According to PBEsol on rescaled r2SCAN geometries, cleavage through a sheet of Si on Ir sites in the (111) plane of Ir in Fm-3m (3.91 Si per nm² or 1 per 4 primitive cells of the plane, neutral cell, cut between atomic planes 2.22 Å apart) (remark: not checked against measurements) has a change in rigid work of separation per Si atom relative to the pure crystal of -0.53 eV, an ideal cleavage strength (rigid separation, estimated at the opening where the r2SCAN stress peaks) of 41.0 GPa and a relative shift of the maximum traction from the pure-crystal value, estimated at the opening of maximum traction in r2SCAN of -8.3 %.